MnNiZn$_2$ (space group P4/mmm)
functional: DFT-PBE
near-Fermi-level density of states (DOS, window half-width ≈ 0.2 eV): 0.645 states/eV per atom
mean carrier speed at the Fermi energy: 3.993 10⁵ m/s
spin polarisation of the electronic states near the Fermi level: -46.94 %
maximum local spin moment: 3.024 μ_B

Co2GaSn (space group P4/mmm)
functional: DFT (LDA)
remark: doubtful: the average over energy may be far from the value at the Fermi level itself, and can even change the other way
near-Fermi-level density of states (DOS, window half-width ≈ 0.2 eV): 0.461 states/eV per atom
spin polarisation of the electronic states near the Fermi level: 7.14 %

Li2SnWSe6 (space group R3), on the lattice of Li2SnWS6
functional: DFT-PBE
near-Fermi-level density of states (DOS, window half-width ≈ 0.2 eV): 0.284 states/eV per atom

CoNiCu (space group Cm), -2% uniaxial strain along [010]
functional: DFT-PBEsol
near-Fermi-level density of states (DOS, window half-width ≈ 0.2 eV): 1.087 states/eV per atom
spin polarisation of the electronic states near the Fermi level: -68.98 %
maximum local spin moment: 1.628 μ_B
elastic strain energy: 3.403 meV/atom
uniaxial stress (+ tensile, − compressive): -5.362 GPa